Computed values

## RhFeAc2O6 (P2_1/c, #14)
r²SCAN+U results
conduction-band density-of-states effective mass: 3.3 mₑ
effective density of states for electrons at T = 300 K: 1.5e+20 per cm³
energy distance to the next-lowest conduction band with the same spin orientation: 0.00 eV
hole mass: 3.5 mₑ
hole DOS effective mass: 5.6 mₑ
effective DOS Nv (T = 300 K): 3.3e+20 per cm³

## Rh6MoV3 (P2_1/m, #11)
r2SCAN results
shortest V–Rh bond length: 2.59 Å
Rh–Rh nearest-neighbor distance: 2.64 Å
shortest V–Mo bond length: 2.66 Å

## LaPt2Al4Si (P4/nmm)
r2SCAN results
bulk modulus: 121 GPa

## LiSrCoF6 (P21/c)
r²SCAN+U shifted to the HSE06 gap results
n at 589 nm along the indicatrix axis 40° from the crystallographic c axis: 1.50
refractive index at 589 nm in a direction 43° from the a axis: 1.53
refractive index n along [010] at λ = 589 nm: 1.53